{"compound": "PdSbTe", "space_group": "P213", "method": "r²SCAN, from the Fermi surface", "average unscreened plasma frequency [eV]": 3.71}
{"compound": "AlSi₂Th", "space_group": "#164", "method": "r²SCAN, from the Fermi surface", "average unscreened plasma frequency [eV]": 4.04}